I/Si(100)-(2×1) with I-Si-Si-I dimers, etch step (*Si)2(*SiI)SiI + HCl(g) → (*Si)2SiICl + *SiHI (HCl breaking the Si-Si dimer bond), simulation cell of 1.18 nm² | r²SCAN+rVV10 (remark: includes the strain of a crowded layer) | transition-state shift in the cell's outward dipole moment, referenced to the surface before the step -0.06 e Å | Hirshfeld atomic charge q(Cl) of the reacting atom at the TS -0.15 e | Hirshfeld atomic charge q(H) of the reacting atom at the TS -0.04 e | change Δp in the outward component of the cell's electric dipole moment from the starting surface to the final state with products adsorbed 0.01 e Å
(101)-oriented alpha-cristobalite SiO2 with a silanol number of 4.9 OH/nm2 (all single silanols), reaction O-H* + SnBr4 → O-SnBr3* + HBr (first ligand exchange), in-plane supercell area of 1.63 nm² | r²SCAN+rVV10 | outward dipole of the supercell after the reaction and removal of any gaseous by-product, minus that of the pre-reaction surface 0.18 e Å